First-principles data

Compound & Space group & Method & Computed band gap Eg [eV] \\
\hline
BaSrAl4 & F-43m & hybrid DFT (HSE06) & 0.00 \\
calcium peroxide & Immm & r2SCAN+D4 & 2.69 \\